1. GaAsO4 [#14]: r2SCAN+rVV10, averaged at 300 K mean hole effective mass m_h* 1.48 m0
2. MgHf7O6N6 [#205]: r2SCAN, without spin-orbit coupling, averaged at 300 K, over all directions mean hole effective mass m_h* 1.98 m0
3. Mg26ZnS27 [F-43m]: r2SCAN, averaged at 300 K, over all directions mean hole effective mass m_h* 2.14 m0
4. AgGa6Br6Cl5 [#1]: r2SCAN, without spin-orbit coupling, averaged at 300 K, over all directions mean hole effective mass m_h* 1.09 m0
5. As2S5 [#43]: r2SCAN+rVV10, without spin-orbit coupling, averaged at 300 K, over all directions mean hole effective mass m_h* 1.40 m0
6. α-Al2O3: r2SCAN, averaged at 300 K, over all directions mean hole effective mass m_h* 3.43 m0
7. trigonal Y2O2S: r2SCAN, averaged at 300 K mean hole effective mass m_h* 1.14 m0
8. Y2AgGaO5 [#157]: r2SCAN, averaged at 300 K, over all directions mean hole effective mass m_h* 3.53 m0
9. B3 MgS: r2SCAN, averaged at 300 K, over all directions mean hole effective mass m_h* 1.58 m0
10. Ga2AlGe3As3O18 [#149]: r2SCAN+rVV10, averaged at 300 K mean hole effective mass m_h* 2.13 m0
11. Zn8Ge6IrNbO24 [#2]: r2SCAN, without spin-orbit coupling, averaged at 300 K, over all directions mean hole effective mass m_h* 7.91 m0
12. BeSiN2 [Pca21]: r2SCAN, averaged at 300 K, over all directions mean hole effective mass m_h* 1.18 m0